Calculations on Ga4N2PSb in Cm with rev-vdW-DF2 yield a calculated band gap of 0.00 eV.